First-principles data

| Crystal | Space group | System | Method | Remark | Result |
|---|---|---|---|---|---|
| monoclinic Ga2Al6P6BiSb | Cm, monoclinic | at 0.5 GPa | rSCAN | doubtful: the average over energy may be far from the value at the Fermi level itself, and can even change the other way | electronic DOS in a window of about ±0.4 eV centered on the Fermi energy 0.078 states/eV per atom |
| tetragonal Cu2ZnGeTe4 | I-4, tetragonal | +1% uniaxial strain along [001] | DFT-PBEsol | - | strain energy per atom 0.295 meV atom⁻¹; σ (uniaxial, tension positive) 0.450 GPa |
| orthorhombic Fe7Pt | Cmmm, orthorhombic | +2% biaxial strain in the (010) plane | SCAN | - | electronic DOS in a window of about ±0.2 eV centered on the Fermi energy 0.738 states/eV per atom; spin polarization ratio near the Fermi energy -58.88 %; maximum spin magnetic moment on a single atom 2.873 μ_B |
| rhombohedral In2Ga4AlP7 | R3m, rhombohedral | - | PET-OMAD-S (machine-learned potential) | - | mean atomic volume 21.6 Å³ per atom |
| orthorhombic Ta6V2Pt | Immm, orthorhombic | - | PET-OMAD-S (machine-learned potential) | - | compression modulus 197 GPa |
| rhombohedral SrHfS3 (strontium hafnium sulfide) | R-3, rhombohedral | - | DFT-PBEsol | - | photon energy at which the absorption coefficient reaches 10 μm⁻¹ 2.559 eV; reflectivity at 589 nm 26.60 %; optical constant n at 589 nm 3.130; k at 589 nm 0.000; optical constant n at 193 nm 2.154; k at 193 nm 1.842 |
| trigonal RaCd2P2 | P-3m1, trigonal | - | PET-MAD-S 1.6 (machine-learned potential) | - | compression modulus 50 GPa |
| rhombohedral AlB6P7 | R3, rhombohedral | - | PET-OMat-S (machine-learned potential) | - | Hill-averaged shear modulus G_H 116.6 GPa; Hill-averaged Young's modulus 271.0 GPa; elastic stiffness constant C11 297.4 GPa; elastic stiffness constant C12 52.55 GPa; elastic stiffness constant C13 46.09 GPa; elastic stiffness constant C33 320.6 GPa |
| triclinic ZrS2I2 | P-1, triclinic | +1.5% biaxial strain in the (001) plane, other dimensions held | HSE06+D3 | - | mean NN distance 2.519 angstrom; shortest Zr–neighbor distance in the first coordination shell 2.583 angstrom; maximum first-shell Zr–neighbour separation r_max 3.395 angstrom |
| tetragonal FeRh2Ga3 | P4/mmm, tetragonal | - | DFT-HSE06 | - | elastic stiffness constant C33 359.1 GPa; elastic stiffness constant C44 102.4 GPa; Voigt-Reuss-Hill Poisson ratio ν_VRH 0.287; aggregate compressional wave velocity V_P 5.880 km/s; v_t (polycrystal) 3.213 km/s; Debye temperature from elastic wave velocities 455.8 K |
| trigonal CdHg3Zn4Se8 | P3m1, trigonal | on the lattice of CdHg3Zn4S8 | DFT (LDA) | - | calculated band gap 0.00 eV |
| monoclinic VMoGe3As | Cm, monoclinic | - | MACE-MPA-0 (machine-learned potential) | - | Hill-averaged shear modulus G_H 86.57 GPa; Hill-averaged Young's modulus 212.0 GPa; Voigt-Reuss-Hill Poisson ratio ν_VRH 0.224; aggregate compressional wave velocity V_P 5.536 km/s; v_t (polycrystal) 3.300 km/s; Debye temperature from elastic wave velocities 438.0 K |
| monoclinic La3Pt3InGaSn | Pm, monoclinic | -4.5% biaxial strain in the (100) plane | DFT-PBEsol | - | electronic DOS in a window of about ±0.2 eV centered on the Fermi energy 0.543 states/eV per atom; strain energy per atom 51.55 meV atom⁻¹; mean in-plane stress σ_∥ (positive = tensile) -8.547 GPa |
| cubic Al (aluminium) | Fm-3m, cubic | at 5 GPa | DFT-HSE06 | doubtful: it includes the strain energy of another functional's geometry | H − H_bcc -115.0 meV atom⁻¹ |
| C4H9NO2Se | P-1 | +1% uniaxial strain along [010] | HSE06+BSE | - | lowest direct exciton binding energy 2.039 eV; energy of the lowest optically active exciton 4.230 eV; index of refraction n at a wavelength of 589 nm accounting for electron-hole attraction 1.829 |
| tetragonal NbAg5Zn4 | P4/mmm, tetragonal | - | PET-OMat-S (machine-learned potential) | - | lowest q = 0 optical phonon frequency ν_opt (minus sign if imaginary) 35.84 cm-1 |
| cubic Ni2CuZn | Fm-3m, cubic | on the lattice of Ni2CuSn | DFT (LDA) | - | electronic DOS in a window of about ±0.2 eV centered on the Fermi energy 0.339 states/eV per atom; average Fermi velocity 5.240 10⁵ m/s; maximum spin magnetic moment on a single atom 0.000 μ_B |
| tetragonal MnRh2Cd4 | P4/mmm, tetragonal | - | BLYP | - | magnetization M 0.00 Bohr magnetons per atom |
| monoclinic CuHg2GaSe4 | C2, monoclinic | - | DFT-PBEsol | - | calculated band gap 0.00 eV |
| CTe2 | P42/mnm | at 2 GPa | rVV10 | - | mean atomic volume 30.1 Å³ per atom |
| hexagonal Nb2Fe3Co | P63/mmc, hexagonal | - | DFT-PBEsol | - | lattice parameter along the a axis 4.682 angstrom; unit-cell edge length c 7.808 angstrom; mass per unit volume 9.238 g cm⁻³; mean NN distance 2.466 angstrom; shortest Co–neighbor distance in the first coordination shell 2.386 angstrom; maximum first-shell Co–neighbour separation r_max 2.386 angstrom |
| tetragonal YFe2CoC | P4/mmm, tetragonal | - | DFT-r2SCAN | - | mean atomic volume 13.1 Å³ per atom |
| monoclinic Ba2Au6Tl5In | Pm, monoclinic | - | r2SCAN+D4 | - | enthalpy of formation -0.39 eV per atom |
| orthorhombic Cs3NaPd2H4 | Amm2, orthorhombic | - | DFT-r2SCAN | without LO-TO splitting | maximum zone-center phonon frequency (no LO-TO splitting) 1714 cm-1 |
| tetragonal Ba2AgCuTe2F2 | P-4m2, tetragonal | - | DFT-r2SCAN | - | enthalpy of formation -2.16 eV per atom |
| triclinic C10H8Br2Cl2N2Pt | P-1, triclinic | at 1 GPa | optB88-vdW | - | calculated lowest direct band-gap energy E_dir 1.766 eV |
| Ta5Nb3 | P4/mmm | - | RPA@r2SCAN | - | enthalpy of formation 0.02 eV per atom |
| monoclinic CaFeCl5 | C2/c, monoclinic | - | DFT-PBEsol | not the ground state | magnetization M 0.71 Bohr magnetons per atom |
| orthorhombic TiMoNiGa5 | Pmm2, orthorhombic | - | DFT-PBEsol | - | electronic DOS in a window of about ±0.2 eV centered on the Fermi energy 0.641 states/eV per atom |
| monoclinic Fe2Pt5Ni3 | C2/m, monoclinic | - | EAM (force field) | - | mean atomic volume 12.7 Å³ per atom |
| triclinic C6H16O4P2 | P-1, triclinic | at 8 GPa | HSE06+D3 | doubtful | directional harmonic mean hole mass ⟨1/m_h*⟩⁻¹ 1.243 m₀ |
| rhombohedral NaBrI6 | R-3m, rhombohedral | - | DFT (LDA) | - | calculated lowest direct band-gap energy E_dir 1.100 eV |